- wurtzite AlN (space group P63mc), B on Al's site next to O on N's site, charge 0, spin 1/2, about Cs symmetry, nucleus: Al with 4 N at 1.88 to 1.93 Å and 1 B at 2.46 Å, 2.46 Å from the atom with the most spin, mean of 2 alike: HSE (remark: the isotropic part lacks core polarization) ²⁷Al Fermi contact coupling A_iso -11.1 MHz, ²⁷Al anisotropic hyperfine constant b (A∥ = a + 2b) 5.74 MHz
- alpha-aluminium oxide, (F_{O}–Y_{Al}) defect complex, charge 0, spin 1/2, about C1 symmetry, nucleus: Al with 6 O at 1.85 to 1.98 Å, 5.41 Å from the atom with the most spin: DD-PBE0 on HSE06 geometries (remark: this charge is never the stable one; the isotropic part lacks core polarization) ²⁷Al Fermi contact coupling A_iso 21.0 MHz, ²⁷Al anisotropic hyperfine constant b (A∥ = a + 2b) 1.16 MHz